hybrid organosilica glass (SiCOH) with CH2 substituted for one in four bridging oxygens (simulation cell Si32C16O48H32), reaction Si-O + HCl → Si-Cl + H-O of one molecule with one Si-O bond, one typical bond, r = 1.62 Å, θ(Si–O–Si) = 144°, nearest neighbors of attacked Si: 4 O, of leaving O: 2 Si by r²SCAN+rVV10 (remark: the glass is a bond-switching model) -> calculated gap of the cell at Γ (before the molecule comes) 5.35 eV, calculated gap of the cell at Γ (with the molecule beside it, before it reacts) 5.36 eV
non-crystalline Si3N4, reaction Si-N + H2S → Si-SH + H-N of one molecule with one Si-N bond, a single typical 1.74 Å bond between the attacked Si (bound to 4 N) and the leaving N (bound to 3 Si, angles to the bond 109° and 130°) by PBE0-D3(BJ) on r²SCAN+rVV10 geometries (remark: a learned potential made the glass) -> calculated gap of the cell at Γ (before the molecule comes) 4.89 eV, calculated gap of the cell at Γ (with the molecule beside it, before it reacts) 4.83 eV
OSG network (SiCOH) of composition Si30C10O55H30 with a third as many CH3 groups as silicon atoms, reaction Si-O + HF → Si-F + H-O of one molecule with one Si-O bond, one typical bond, r = 1.61 Å, θ(Si–O–Si) = 132°, nearest neighbors of attacked Si: 4 O, of leaving O: 2 Si by r²SCAN+rVV10 (remark: the glass is a bond-switching model) -> calculated gap of the cell at Γ (before the molecule comes) 6.20 eV, calculated gap of the cell at Γ (with the molecule beside it, before it reacts) 6.23 eV, calculated gap of the cell at Γ (in the product) 6.18 eV
non-crystalline Si2N2O, reaction Si-O + NH3 → Si-NH2 + H-O of one molecule with one Si-O bond, single typical site: bond length 1.61 Å, Si under attack with 1 O and 3 N neighbors, departing O with 2 Si neighbors and a bond angle of 163° by PBE0-D3(BJ) on r²SCAN+rVV10 geometries (remark: a learned potential made the glass) -> calculated gap of the cell at Γ (before the molecule comes) 5.38 eV, calculated gap of the cell at Γ (with the molecule beside it, before it reacts) 5.39 eV, calculated gap of the cell at Γ (in the product) 5.27 eV
amorphous Si36N22C28H54 (SiCN:H, [H] = 39 at.%), reaction Si-H + NH3 → Si-NH2 + H2 of one molecule with one Si-H bond, cleavage of one 1.5 Å bond chosen for a low-lying transition state, between an attacked Si bonded to 2 H, 1 N and 1 C and a leaving H bonded to 1 Si by PBE0-D3(BJ) on r²SCAN+rVV10 geometries (remark: the glass is a bond-switching model) -> calculated gap of the cell at Γ (before the molecule comes) 5.49 eV, calculated gap of the cell at Γ (with the molecule beside it, before it reacts) 5.43 eV, calculated gap of the cell at Γ (in the product) 5.45 eV
a-SiBCN (8 at.% H, Si28B24N54C8H10 supercell), reaction Si-N + NH3 → Si-NH2 + H-N of one molecule with one Si-N bond, a single typical 1.75 Å bond between the attacked Si (bound to 4 N) and the leaving N (bound to 3 Si, angles to the bond 99° and 125°) by PBE0-D3(BJ) on r²SCAN+rVV10 geometries (remark: the glass is a bond-switching model; this glass's gap and easiest reactions may be those of defects) -> calculated gap of the cell at Γ (before the molecule comes) 3.82 eV, calculated gap of the cell at Γ (with the molecule beside it, before it reacts) 3.84 eV
non-crystalline MgSiO3, reaction Si-O + NH3 → Si-NH2 + H-O of one molecule with one Si-O bond, at one 1.56 Å bond picked for a low transition state and for a low product, with the attacked Si bonded to 4 O, and the leaving O to 1 Si and 1 Mg at an angle of 135° to the bond by PBE0-D3(BJ) on r²SCAN+rVV10 geometries (remark: a learned potential made the glass; the attacked bond doesn't fully break; a higher saddle may lie on the way) -> calculated gap of the cell at Γ (at the transition state) 5.55 eV
a-SiN:H with 20 at.% H (Si44N62H26 model), reaction Si-N + NH3 → Si-NH2 + H-N of one molecule with one Si-N bond, at one 1.79 Å bond picked for a low transition state and for a low product, with the attacked Si bonded to 1 H and 3 N, and the leaving N to 1 H and 2 Si at angles of 109° and 136° to the bond by PBE0-D3(BJ) on r²SCAN+rVV10 geometries (remark: the glass is a bond-switching model) -> calculated gap of the cell at Γ (before the molecule comes) 6.19 eV, calculated gap of the cell at Γ (with the molecule beside it, before it reacts) 6.08 eV, calculated gap of the cell at Γ (at the transition state) 6.07 eV, calculated gap of the cell at Γ (in the product) 5.98 eV
borophosphosilicate glass with three B and two P to 14 Si (modelled as Si28B6P4O75), reaction B-O + HCl → B-Cl + H-O of one molecule with one B-O bond, at one 1.37 Å bond picked for a low transition state, with the attacked B bonded to 3 O, and the leaving O to 1 B and 1 Si at an angle of 118° to the bond by PBE0-D3(BJ) on r²SCAN+rVV10 geometries (remark: the glass is a bond-switching model) -> calculated gap of the cell at Γ (before the molecule comes) 7.73 eV, calculated gap of the cell at Γ (with the molecule beside it, before it reacts) 7.55 eV
amorphous Hf2Si2O5N2, reaction Hf-N + H2O → Hf-OH + H-N of one molecule with one Hf-N bond, at one 2.08 Å bond picked for a low transition state and for a low product, with the attacked Hf bonded to 3 N and 2 O, and the leaving N to 1 Si and 2 Hf at angles of 97° and 117° to the bond by r²SCAN+rVV10 (remark: a learned potential made the glass) -> calculated gap of the cell at Γ (before the molecule comes) 3.14 eV, calculated gap of the cell at Γ (with the molecule beside it, before it reacts) 3.12 eV
phosphosilicate glass with one P to eight Si (modelled as Si32P4O74), reaction Si-O + HCl → Si-Cl + H-O of one molecule with one Si-O bond, at one 1.63 Å bond picked for a low transition state, with the attacked Si bonded to 4 O, and the leaving O to 2 Si at an angle of 127° to the bond by PBE0-D3(BJ) on r²SCAN+rVV10 geometries (remark: the glass is a bond-switching model) -> calculated gap of the cell at Γ (before the molecule comes) 7.93 eV, calculated gap of the cell at Γ (with the molecule beside it, before it reacts) 7.59 eV, calculated gap of the cell at Γ (at the transition state) 6.96 eV, calculated gap of the cell at Γ (in the product) 7.66 eV
non-crystalline Si4O5N2, reaction Si-O + H2O → Si-OH + H-O of one molecule with one Si-O bond, attack at the Si of one SiO2N2 unit, 1.65 Å bond picked for low saddle-point energy, leaving O shared by 2 Si with a bridging angle of 91° by PBE0-D3(BJ) on r²SCAN+rVV10 geometries (remark: a learned potential made the glass; the highest of 2 saddles) -> calculated gap of the cell at Γ (at the transition state) 6.05 eV
a-SiOCN (11 at.% H, Si40O40N18C10H14 supercell), reaction Si-O + HF → Si-F + H-O of one molecule with one Si-O bond, one bond selected for low ETS, r = 1.63 Å, CN(attacked Si) = 4 O, CN(leaving O) = 2 Si, θ(Si–O–Si) = 144° by PBE0-D3(BJ) on r²SCAN+rVV10 geometries (remark: the glass is a bond-switching model) -> calculated gap of the cell at Γ (before the molecule comes) 6.46 eV, calculated gap of the cell at Γ (with the molecule beside it, before it reacts) 6.49 eV, calculated gap of the cell at Γ (at the transition state) 6.44 eV, calculated gap of the cell at Γ (in the product) 6.45 eV
non-crystalline SiO2, reaction Si-O + HF → Si-F + H-O of one molecule with one Si-O bond, one bond selected for low ETS, r = 1.62 Å, CN(attacked Si) = 4 O, CN(leaving O) = 2 Si, θ(Si–O–Si) = 128° by PBE0-D3(BJ) on r²SCAN+rVV10 geometries (remark: a learned potential made the glass; the highest of 2 saddles) -> calculated gap of the cell at Γ (at the transition state) 8.21 eV
non-crystalline HfO2, reaction Hf-O + H2 → Hf-H + H-O of one molecule with one Hf-O bond, a single typical 2.2 Å bond between the attacked Hf (bound to 8 O) and the leaving O (bound to 3 Hf, angles to the bond 103° and 144°) by PBE0-D3(BJ) on r²SCAN+rVV10 geometries (remark: a learned potential made the glass; the attacked bond doesn't fully break) -> calculated gap of the cell at Γ (in the product) 5.66 eV
non-crystalline Zn2SiO4, reaction Si-O + HF → Si-F + H-O of one molecule with one Si-O bond, single site picked for low TS energy, d(Si–O) = 1.64 Å, attacked Si coordination 4 O, leaving O coordination 1 Si + 2 Zn, angles to the bond at that O = 108°, 125° by PBE0-D3(BJ) on r²SCAN+rVV10 geometries (remark: a learned potential made the glass; the molecule is no longer intact at the start) -> calculated gap of the cell at Γ (with the molecule beside it, before it reacts) 4.83 eV